gaseous InMe2(iPr-amd), name: (N,N'-diisopropylacetamidinato)dimethylindium; binary-encounter-Bethe (BEB) theory on Hartree-Fock orbitals with an ωB97M-V threshold (remark: not checked against measurements); electron energy at which the ionization cross section peaks 76 eV